Simulation summary

| compound | symmetry | theory | remark | net moment [μB per atom] |
|---|---|---|---|---|
| trigonal In5Si2 | P-3m1, #164 | r2SCAN meta-GGA | - | 0.0 |
| orthorhombic LiY2O3 | Cmmm, #65 | r2SCAN meta-GGA | - | 0.0 |
| Ruddlesden-Popper Sr2HfO4 | - | r2SCAN meta-GGA | - | 0.0 |
| hexagonal GaSnSb | P6_3mc, #186 | r²SCAN+rVV10 | - | 0.0 |
| rhombohedral Ga3O4 | R3m, #160 | r2SCAN meta-GGA | - | 0.0 |
| trigonal stannous nitride | P-3m1, #164 | r²SCAN+rVV10 | - | 0.0 |
| tetragonal MoPdAg2 | P4/nmm, #129 | r2SCAN meta-GGA | - | 0.0 |
| monoclinic CaZr5C3 | P2_1/m, #11 | r2SCAN meta-GGA | the magnetic order is undecided | 0.0 |
| orthorhombic W2NiC2 | Pnma, #62 | r2SCAN meta-GGA | - | 0.0 |
| Bi2CuCoO6 | Pnma | r²SCAN+U+rVV10 | - | 0.0 |
| monoclinic CuPt2ScO6 | Pm, #6 | r2SCAN meta-GGA | the magnetic order is undecided | 0.0 |
| monoclinic TiSn3O5 | C2/m, #12 | r²SCAN+rVV10 | - | 0.0 |